DFT results

We ran r²SCAN+rVV10 on Pt3RhTe8 in R-3m and found that its unscreened Drude plasma energy is 2.51 eV, its lowest principal unscreened plasma frequency is 2.17 eV, its lowest volume plasmon energy Ep is 18.56 eV, its fraction of incident sunlight absorbed by an opaque specimen is 53 %, its visible transmittance T_vis at a film thickness of 10 nm is 22 % and its spectral width of the hyperbolic regime is 0.00 eV.
We ran DFT-r2SCAN on HfCo4Rh in F-43m and found that its spontaneous magnetization is 1.07 T and its spin polarization at the Fermi level is -41 %.